Simulation summary

| Formula | Symmetry | Theory | Hill-averaged shear modulus G$_H$ [GPa] | Young's modulus (Voigt–Reuss–Hill average) [GPa] | Poisson's ratio (Hill) | Vickers hardness (empirical model) [GPa] | v$_L$ (polycrystal) [km s⁻¹] | Transverse sound velocity v$_t$ of the polycrystalline aggregate [km s⁻¹] |
|---|---|---|---|---|---|---|---|---|
| InGaAlP$_3$ | Imm2 | MACE-MPA-0 (machine-learned potential) | 39.66 | 102.6 | 0.293 | 5.989 | 6.040 | 3.266 |